Simulation summary

We ran HSEsol on a neutral silicon antisite on the germanium site (Si_Ge) (next to 2 Ge and 2 Sn) in orthorhombic SnGe₂Si₄ (space group No. 44) (supercell of 28 atoms) and found that its theoretical maximum gap around the Fermi energy is 0.582 eV and its theoretical gap between the highest occupied and lowest unoccupied levels is 0.582 eV.